Calculated properties

La2Pt2Cu in Immm; r²SCAN; magnitude of CQ(Cu) 40.2 MHz; frequency of the uppermost Cu NQR line 21.6 MHz